Simulation summary

* amorphous InGaZnO4 (cooled at 3 K/ps), O atom (bonded to 2 In and 2 Ga; 2.77 Å from the defect) at interstitial H (charge -1; as a hydroxyl; nearest metals Zn at 2.5 Å, In at 2.6 Å, In at 2.7 Å, In at 2.7 Å and In at 2.7 Å): r²SCAN (remark: not checked against measurements; a learned potential made the glass; metals trap two of the electrons, and in HSE06 such forms are almost never as stable as charge +1; includes a lasting rearrangement of the glass; without the cell's charged background, about 0.2 eV higher per unit of positive charge; with the core hole its sign may differ) initial-state O 1s binding-energy shift (relative to its element's mean in the defect-free film) -0.25 eV, initial-state O 1s binding-energy shift (relative to the same atom without the defect) -0.06 eV
* amorphous Ga-Zn oxide (Ga:Zn = 1:1), O atom (bonded to 2 Ga; 3.99 Å from the defect) at an O vacancy holding one H (charge -1; as H on metal; the missing O was bonded to 2 Ga and 1 Zn; nearest metals Zn at 1.7 Å, Ga at 1.7 Å, Ga at 2.1 Å, Zn at 3.4 Å and Ga at 3.5 Å): r²SCAN (remark: not checked against measurements; a learned potential made the glass; metals trap two of the electrons; without the cell's charged background, about 0.2 eV higher per unit of positive charge; with the core hole its sign may differ) initial-state O 1s binding-energy shift (relative to its element's mean in the defect-free film) -0.98 eV, initial-state O 1s binding-energy shift (relative to the same atom without the defect) -0.14 eV
* amorphous In-Ga-Zn-O (In:Ga:Zn = 3:2:1), O atom (bonded to 3 In; 2.60 Å from the defect) at interstitial H (charge +1; as a hydroxyl; nearest metals Zn at 2.3 Å, In at 2.4 Å, In at 2.6 Å, In at 2.7 Å and In at 3.5 Å): r²SCAN (remark: not checked against measurements; a learned potential made the glass; without the cell's charged background, about 0.2 eV higher per unit of positive charge; with the core hole its sign may differ) initial-state O 1s binding-energy shift (relative to its element's mean in the defect-free film) -0.10 eV, initial-state O 1s binding-energy shift (relative to the same atom without the defect) 0.26 eV
* amorphous In-Ga-Zn oxide (In:Ga:Zn = 2:1:3), O atom (bonded to 1 In, 1 Ga and 1 Zn; 3.95 Å from the defect) at interstitial H (charge -1; as a hydroxyl; nearest metals Zn at 2.5 Å, Ga at 2.7 Å, Zn at 2.7 Å, In at 2.9 Å and In at 2.9 Å): r²SCAN (remark: not checked against measurements; a learned potential made the glass; it may ionize in a larger cell; metals trap two of the electrons, and in HSE06 such forms are almost never as stable as charge +1; includes a lasting rearrangement of the glass; without the cell's charged background, about 0.2 eV higher per unit of positive charge; with the core hole its sign may differ) initial-state O 1s binding-energy shift (relative to its element's mean in the defect-free film) -0.15 eV, initial-state O 1s binding-energy shift (relative to the same atom without the defect) -0.35 eV